{"compound": "gaseous YEt2(NH2)", "system": "name: amidodiethylyttrium", "method": "binary-encounter-Bethe (BEB) theory on Hartree-Fock orbitals with an ωB97M-V threshold", "remark": "not checked against measurements", "electron-impact ionization rate coefficient (Maxwellian electrons, kT = 2 eV) [m³/s]": 9.6e-16, "electron-impact ionization rate coefficient (Maxwellian electrons, kT = 3 eV) [m³/s]": 5.9e-15, "electron-impact ionization rate coefficient (Maxwellian electrons, kT = 5 eV) [m³/s]": 3.1e-14, "electron-impact ionization rate coefficient (Maxwellian electrons, kT = 10 eV) [m³/s]": 1.4e-13}
{"compound": "gaseous FeOBr2", "system": "name: dibromooxoiron", "method": "binary-encounter-Bethe (BEB) theory on G0W0 levels//ωB97X-D3(BJ)", "remark": "not checked against measurements", "electron-impact ionization rate coefficient (Maxwellian electrons, kT = 2 eV) [m³/s]": 2.9e-16, "electron-impact ionization rate coefficient (Maxwellian electrons, kT = 3 eV) [m³/s]": 2.6e-15, "electron-impact ionization rate coefficient (Maxwellian electrons, kT = 5 eV) [m³/s]": 1.8e-14, "electron-impact ionization rate coefficient (Maxwellian electrons, kT = 10 eV) [m³/s]": 9.1e-14}
{"compound": "gaseous SiF3(O2CH)", "system": "name: trifluoro(formato)silane", "method": "binary-encounter-Bethe (BEB) theory on G0W0 levels//ωB97X-D3(BJ)", "remark": "not checked against measurements", "electron-impact ionization rate coefficient (Maxwellian electrons, kT = 2 eV) [m³/s]": 3.7e-17, "electron-impact ionization rate coefficient (Maxwellian electrons, kT = 3 eV) [m³/s]": 5.3e-16, "electron-impact ionization rate coefficient (Maxwellian electrons, kT = 5 eV) [m³/s]": 5.6e-15, "electron-impact ionization rate coefficient (Maxwellian electrons, kT = 10 eV) [m³/s]": 4.3e-14}
{"compound": "gaseous HfCl2Br2", "system": "name: dibromodichlorohafnium", "method": "binary-encounter-Bethe (BEB) theory on G0W0 levels//ωB97X-D3(BJ)", "remark": "not checked against measurements", "electron-impact ionization rate coefficient (Maxwellian electrons, kT = 2 eV) [m³/s]": 3.8e-16, "electron-impact ionization rate coefficient (Maxwellian electrons, kT = 3 eV) [m³/s]": 3.8e-15, "electron-impact ionization rate coefficient (Maxwellian electrons, kT = 5 eV) [m³/s]": 2.7e-14, "electron-impact ionization rate coefficient (Maxwellian electrons, kT = 10 eV) [m³/s]": 1.4e-13}
{"compound": "gaseous BMe2Cl", "system": "name: chlorodimethylborane", "method": "binary-encounter-Bethe (BEB) theory on G0W0 levels//ωB97X-D3(BJ)", "remark": "not checked against measurements", "electron-impact ionization rate coefficient (Maxwellian electrons, kT = 2 eV) [m³/s]": 1.7e-16, "electron-impact ionization rate coefficient (Maxwellian electrons, kT = 3 eV) [m³/s]": 1.7e-15, "electron-impact ionization rate coefficient (Maxwellian electrons, kT = 5 eV) [m³/s]": 1.4e-14, "electron-impact ionization rate coefficient (Maxwellian electrons, kT = 10 eV) [m³/s]": 7.8e-14}
{"compound": "gaseous Ge(OH)(iPr-amd)", "system": "name: (N,N'-diisopropylacetamidinato)(hydroxo)germanium", "method": "binary-encounter-Bethe (BEB) theory on Hartree-Fock orbitals with an ωB97M-V threshold", "remark": "not checked against measurements", "electron-impact ionization rate coefficient (Maxwellian electrons, kT = 2 eV) [m³/s]": 9.1e-16, "electron-impact ionization rate coefficient (Maxwellian electrons, kT = 3 eV) [m³/s]": 6.1e-15, "electron-impact ionization rate coefficient (Maxwellian electrons, kT = 5 eV) [m³/s]": 3.6e-14, "electron-impact ionization rate coefficient (Maxwellian electrons, kT = 10 eV) [m³/s]": 1.9e-13}
{"compound": "gaseous SnCl3(StBu)", "system": "name: (tert-butanethiolato)trichlorotin", "method": "binary-encounter-Bethe (BEB) theory on G0W0 levels//ωB97X-D3(BJ)", "remark": "not checked against measurements", "electron-impact ionization rate coefficient (Maxwellian electrons, kT = 2 eV) [m³/s]": 5.6e-16, "electron-impact ionization rate coefficient (Maxwellian electrons, kT = 3 eV) [m³/s]": 5.3e-15, "electron-impact ionization rate coefficient (Maxwellian electrons, kT = 5 eV) [m³/s]": 3.7e-14, "electron-impact ionization rate coefficient (Maxwellian electrons, kT = 10 eV) [m³/s]": 2e-13}
{"compound": "gaseous Ti(C5Me5)", "system": "name: (pentamethylcyclopentadienyl)titanium", "method": "binary-encounter-Bethe (BEB) theory on G0W0 levels//ωB97X-D3(BJ)", "remark": "not checked against measurements; a ground state's spin is unsure", "electron-impact ionization rate coefficient (Maxwellian electrons, kT = 2 eV) [m³/s]": 3.9e-15, "electron-impact ionization rate coefficient (Maxwellian electrons, kT = 3 eV) [m³/s]": 1.6e-14, "electron-impact ionization rate coefficient (Maxwellian electrons, kT = 5 eV) [m³/s]": 6.7e-14, "electron-impact ionization rate coefficient (Maxwellian electrons, kT = 10 eV) [m³/s]": 2.7e-13}